Crystal & Symmetry & Theory & Remark & Net moment [μB per atom] \\
\hline
Rb2NiH4 & I4/mmm & DFT (r2SCAN) & - & 0.00 \\
K₄AuTlSn₃ & #9 & DFT (PBE) & - & 0.00 \\
MnFeRe₂O₈ & #2 & r2SCAN+U & - & 0.00 \\
BaPuO3 & Pm-3m & DFT (r2SCAN) & - & 0.00 \\
Cs2AgGdBr6 & Fm-3m & DFT (PBEsol) & the magnetic order is undecided & 0.00 \\
HfNi₅ & #191 & DFT (PBE) & - & 0.19 \\
Li₂CrCl₄ & #15 & r2SCAN+U & - & 0.00 \\
AgNbS₂ & #194 & DFT (r2SCAN) & - & 0.00 \\
EuH₂ (europium dihydride) & #62 & DFT (r2SCAN) & - & 2.33 \\
MnOsP & P-6 & DFT (r2SCAN) & - & 0.00 \\
AuCrS2 & R-3m & r2SCAN+rVV10 & - & 0.00 \\
β-PdBi₂ & - & DFT (r2SCAN) & - & 0.00 \\